[r2SCAN] S segregated to the coincidence interface between Ru(0001) and TiN(001), 1 solute per 1.01 nm², 16:11 surface unit cell match, twist angle 4.3°, TiN strain 3.1% and -0.2% (remark: this method missed its lab check; an idealized interface, with no sites tried inside the TiN): Rice-Wang strengthening energy per solute atom (positive = strengthening, negative = embrittling), solute remaining on the TiN surface = -0.38 eV, change in interfacial work of separation ΔW_sep per area, solute on the TiN side after fracture = -0.06 J/m²
[RPBE] Ir solute at the Σ13 (510)/[001] symmetrical tilt grain boundary of bcc Mo, solute concentration at the boundary of 1 atom/0.76 nm² (remark: only its sign in r2SCAN was checked against measurements): Rice-Wang strengthening energy per solute atom (positive = strengthening, negative = embrittling), solute left at its as-cleaved site = -0.39 eV
[RPBE] Mn substituting for Ru at the Σ5 (210)[001] symmetric tilt grain boundary in RuAl with the CsCl structure, solute concentration at the boundary of 1 atom/1.19 nm² (remark: not checked against measurements): change in ideal work of separation per segregant atom, Rice-Wang thermodynamic model, segregant at its most favourable site on either fracture surface (negative if embrittling) = -0.24 eV
[r2SCAN] S at the coincidence interface of Ir(111) with N-terminated wurtzite AlN(000-1), one solute atom per 0.77 nm², matched at 4:3 surface cells, rotated by 30°, AlN strained by 1% and 1% (remark: this method missed its lab check; an idealized interface, with no sites tried inside the AlN; the fracture surfaces are metastable): Rice-Wang ΔW_sep per solute, solute retained on the cleaved Ir surface (< 0 embrittling) = -3.40 eV, change in work of separation per area for cleavage that leaves the solute on iridium = -0.71 J/m²
[RPBE] germanium at the coincidence-lattice interface of molybdenum (110) with the nitrogen-terminated (111) face of TiN, 1 solute per 0.98 nm², 14:13 surface unit cell match, twist angle 0.8°, TiN strain 0.2% and -2.7% (remark: the same calculation in r2SCAN missed its lab check; an idealized interface, with no sites tried inside the TiN; the fracture surfaces are metastable): Rice-Wang ΔW_sep per solute, solute retained on the cleaved Mo surface (< 0 embrittling) = -1.70 eV
[RPBE] S replacing Al at the θ-CuAl2(001)/WC-type TaN(0001) coincidence interface (Al-terminated CuAl2, Ta-terminated TaN), 1 solute per 1.08 nm², 3:15 surface unit cell match, twist angle 15°, TaN strain 0.1% and -3.7% (remark: the same calculation in r2SCAN missed its lab check; an idealized interface, with no sites tried inside the TaN; the conductor would break within itself first; the fracture surfaces are metastable): Rice-Wang strengthening energy per solute atom (positive = strengthening, negative = embrittling), solute remaining on the TaN surface = -3.16 eV
[r2SCAN] Ag at the Σ7 (0001) twist grain boundary in hcp Ru, solute concentration at the boundary of 1 atom/1.33 nm² (remark: only its sign was checked against measurements): Rice-Wang strengthening energy per solute atom (positive = strengthening, negative = embrittling), solute left at its as-cleaved site = -1.02 eV, Δ(2γ_int), solute left at its as-cleaved site = -0.12 J/m²
[RPBE] Ni at the Σ5 (001) twist grain boundary in fcc Cu, one solute atom per 0.64 nm² (remark: only its sign in r2SCAN was checked against measurements): change in ideal work of separation per segregant atom, Rice-Wang thermodynamic model, segregant at its most favourable site on either fracture surface (negative if embrittling) = -0.03 eV
[RPBE] coherent Rh(111)/Ru(0001) interface doped with Mg, A = 0.75 nm² per solute, coincidence lattice of 1:1 surface meshes, azimuthal rotation 0°, Ru strained by -0.6% and -0.6% (remark: the same calculation in r2SCAN missed its lab check; an idealized interface, with no sites tried inside the Ru; the conductor would break within itself first): Rice-Wang ΔW_sep per solute, solute retained on the cleaved Ru surface (< 0 embrittling) = 0.21 eV
[RPBE] Ta substituting for Ir at the Σ5 (310)[001] symmetric tilt grain boundary in CsCl-type IrAl, one solute atom per 0.85 nm² (remark: not checked against measurements): change in ideal work of separation per segregant atom, Rice-Wang thermodynamic model, segregant at its most favourable site on either fracture surface (negative if embrittling) = 0.21 eV
[PBEsol] Cu-substituted Si site at the tetragonal MoSi2(110)–bcc Ta(110) coincidence-lattice interface, A = 1.06 nm² per solute, coincidence lattice of 3:7 surface meshes, azimuthal rotation 24.7°, Ta strained by 1.4% and -3.1% (remark: the same calculation in r2SCAN missed its lab check; an idealized interface, with no sites tried inside the Ta; the conductor would break within itself first): Rice-Wang ΔW_sep per solute, solute retained on the cleaved Ta surface (< 0 embrittling) = 0.34 eV
[r2SCAN] H interstitial at the coincidence-site interface between NiSi2(111) (Si-terminated) and TiN(111) (N-terminated), 1 solute per 0.88 nm², 7:12 surface unit cell match, twist angle 10.9°, TiN strain -2.8% and -2.8% (remark: this method missed its lab check; an idealized interface, with no sites tried inside the TiN; the conductor would break within itself first; the fracture surfaces are metastable): Rice-Wang strengthening energy per solute atom (positive = strengthening, negative = embrittling), solute remaining on the NiSi2 surface = -0.85 eV, change in interfacial work of separation ΔW_sep per area, solute on the NiSi2 side after fracture = -0.15 J/m²
[RPBE] In substituting for Al at the (211) twin boundary in θ-CuAl2, one solute atom per 0.74 nm² (remark: not checked against measurements): change in ideal work of separation per segregant atom, Rice-Wang thermodynamic model, segregant at its most favourable site on either fracture surface (negative if embrittling) = -0.65 eV
[RPBE] interstitial B at the coincidence interface of tetragonal MoSi2(110) with TiN(001), 1 solute per 1.06 nm², 6:12 surface unit cell match, twist angle 1.7°, TiN strain 2.7% and -3.8% (remark: the same calculation in r2SCAN missed its lab check; an idealized interface, with no sites tried inside the TiN): Rice-Wang strengthening energy per solute atom (positive = strengthening, negative = embrittling), solute remaining on the MoSi2 surface = 0.93 eV
[r2SCAN] Ru at the Rh(111)/N-terminated wurtzite AlN(000-1) coincidence interface, 1 solute per 0.75 nm², 4:3 surface unit cell match, twist angle 30°, AlN strain -0.1% and -0.1% (remark: this method missed its lab check; an idealized interface, with no sites tried inside the AlN; includes a transfer of charge that parted faces wouldn't have): Rice-Wang strengthening energy per solute atom (positive = strengthening, negative = embrittling), solute remaining on the AlN surface = 0.56 eV, change in interfacial work of separation ΔW_sep per area, solute on the AlN side after fracture = 0.12 J/m²
[PBEsol] Sb at the Cu(111)/TiN(111) coincidence interface with Ti-terminated TiN, 1 solute per 0.66 nm², 4:3 surface unit cell match, twist angle 30°, TiN strain -2.4% and -2.4% (remark: the same calculation in r2SCAN missed its lab check; an idealized interface, with no sites tried inside the TiN; the conductor would break within itself first): Rice-Wang strengthening energy per solute atom (positive = strengthening, negative = embrittling), solute remaining on the TiN surface = -1.83 eV
[r2SCAN] interstitial N at the Σ5 (310)[001] symmetric tilt grain boundary in fluorite NiSi2, one solute atom per 0.92 nm² (remark: not checked against measurements; may depend strongly on the coverage; the fracture surfaces are metastable; the cut leaves faces that lie above the crystal's plain ones): change in ideal work of separation per segregant atom, Rice-Wang thermodynamic model, segregant at its most favourable site on either fracture surface (negative if embrittling) = -0.80 eV, segregation-induced change in ideal work of fracture per unit area, solute at its most stable site on either fracture surface = -0.14 J/m², surface binding energy of the solute with respect to an interstitial site in bulk NiSi2, most stable site on either fracture surface, negative for binding = -2.77 eV
[PBEsol] P at the Cu(111)/Al-terminated wurtzite AlN(0001) coincidence interface, 1 solute per 0.72 nm², 13:9 surface unit cell match, twist angle 13.9°, AlN strain -2.2% and -2.2% (remark: the same calculation in r2SCAN missed its lab check; an idealized interface, with no sites tried inside the AlN; the conductor would break within itself first; includes a transfer of charge that parted faces wouldn't have): Rice-Wang strengthening energy per solute atom (positive = strengthening, negative = embrittling), solute remaining on the AlN surface = -1.59 eV